DFT results

A free-standing 1.19 nm thick (111) film of Ag in Fm-3m (5 atomic layers, with 6.9 O atoms/nm² adsorbed in an ordered layer on the top face, 300 K, current along [1-21]) was studied in r2SCAN meta-GGA (remark: not checked against measurements; magnetic here, unlike the bulk, perhaps spuriously), where its Sharvin conductance per unit width equals 10.2 G₀/nm, its Sharvin conductance per unit cross section GSh/A equals 0.665 ×10¹⁵ S/m², its Sharvin conductance per unit area relative to the bulk value equals 0.766, its σ/σ_bulk (same constant τ) equals 0.540, its relative contribution of the majority spin channel to the total ballistic conductance equals 55 % and its ballistic conductance ratio G/G_clean (same crystallographic direction) equals 0.764.